compound, case, functional, remark, "200 °C forward rate constant, log10(k/s⁻¹)", "300 °C forward rate constant, log10(k/s⁻¹)", "400 °C forward rate constant, log10(k/s⁻¹)", "log10 of the site-normalized backward rate constant in s⁻¹ at unit coverages, 300 °C"
elementary step CH3NHC* + * → CH3NC* + H* on Mo(110), -, harmonic transition-state theory on r2SCAN+rVV10//rev-vdW-DF2, the same calculation in rev-vdW-DF2 missed its lab check on barriers, 4.0, 5.6, 6.8, -2.8
the reaction RuO(PhEt)* → RuO* + PhEt* on Ru(10-15), PhEt: ethylbenzene, harmonic transition-state theory on r2SCAN+rVV10//rev-vdW-DF2, "the same calculation in rev-vdW-DF2 missed its lab check on barriers; the barrier may be too low, as DFT didn't follow the whole path", 9.9, 10.5, 10.8, 6.6